DFT results

Formula & Symmetry & System & Method & Remark & Result \\
\hline
Re & P63/mmc & free-standing 0.64 nm diameter [2-1-10] nanowire, 6 atoms per repeat & r2SCAN meta-GGA & - & electronic density of states at the Fermi energy, N(E_F) 0.946 states/(eV atom) \\
NbAs & I41md, tetragonal & freestanding (100) thin film (t = 0.69 nm), thickness: 4 atomic layers, adsorbate: O (ordered, top side only), coverage: 2.4 atoms/nm² & RPBE on rescaled r2SCAN geometries & a slightly lower magnetic state may exist & electronic density of states D(E_F) per atom of the conducting material 0.774 states/(eV atom) \\
RuAl & Pm-3m & randomly placed Sn atoms on Al sites, 11.8 per 100 lattice sites, or 24% of the Al sites & LDA on PBEsol geometries & - & electronic density of states at the Fermi energy, N(E_F) 0.79 states/(eV atom) \\
TaN & P-6m2, hexagonal & freestanding (0001) thin film (t = 1.3 nm), ordered array of 6.7 nitrogen adatoms per nm² on the upper face of 9 atomic layers ending in tantalum on both sides & RPBE on rescaled r2SCAN geometries & a slightly lower magnetic state may exist & electronic density of states D(E_F) per atom of the conducting material 0.309 states/(eV atom) \\
Mo3Si & Pm-3n, cubic & freestanding (100) thin film (t = 1.41 nm), 11-atomic-layer film, mixed Mo–Si termination at each surface & PBEsol + non-self-consistent spin-orbit coupling on rescaled r2SCAN geometries & - & electronic density of states at the Fermi energy, N(E_F) 0.664 states/(eV atom) \\
NiSi & Pnma, orthorhombic & freestanding (001) thin film (t = 1.11 nm), 16-atomic-layer slab, Si-terminated on both sides, unrelaxed spacing of 0.59 Å to the subsurface Ni layer, ordered F adlayer of 5.9 atoms/nm² on the top surface & RPBE on rescaled r2SCAN geometries & - & electronic density of states D(E_F) per atom of the conducting material 0.420 states/(eV atom) \\
RhSi & Pnma, orthorhombic & isolated [100] nanowire with a diameter of 0.79 nm, made, wire stoichiometry Rh10Si10, 20 atoms in the 1D unit cell & PBEsol on rescaled r2SCAN geometries & partly reconstructed from the ideal cut & smearing-broadened DOS(E_F) for an in-gap Fermi level 0.114 states/(eV atom) \\
Al3Hf & I4/mmm, tetragonal & isolated [001] nanowire with a diameter of 0.77 nm, made, D0₂₂ structure, 24 atoms per repeat, Al18Hf6 & r2SCAN meta-GGA & partly reconstructed from the ideal cut; magnetic here, unlike the bulk, perhaps spuriously; functionals differ widely on its moments; its moments gain little, and may vanish with more k-points & electronic density of states at the Fermi energy, N(E_F) 0.418 states/(eV atom) \\
OsAl & Pm-3m, cubic & isolated [100] nanowire with a diameter of 0.83 nm, made, wire stoichiometry Al6Os6, 12 atoms in the 1D unit cell & r2SCAN meta-GGA & magnetic here, unlike the bulk, perhaps spuriously; functionals differ widely on its moments; its moments gain little, and may vanish with more k-points & electronic density of states at the Fermi energy, N(E_F) 0.732 states/(eV atom) \\
CoSi2 & Fm-3m, cubic & random substitution of cobalt by copper, concentration 36% on the cobalt sublattice, 12.1 per 100 sites overall & DFT (PBEsol) & - & electronic density of states at the Fermi energy, N(E_F) 0.25 states/(eV atom) \\
Al3Zr & I4/mmm, tetragonal & freestanding (001) thin film (t = 3.66 nm), D0₂₃ structure, symmetric Al-terminated slab of 25 layers, cut 2.14 Å above the next layer containing both Al and Zr & PBEsol on rescaled r2SCAN geometries & - & electronic density of states at the Fermi energy, N(E_F) 0.360 states/(eV atom) \\
Ni2Si & Pnma, orthorhombic & random substitution of silicon by chlorine, concentration 19% on the silicon sublattice, 6.2 per 100 sites overall & LDA on PBEsol geometries & many defects may have changed form on relaxing & electronic density of states at the Fermi energy, N(E_F) 0.49 states/(eV atom) \\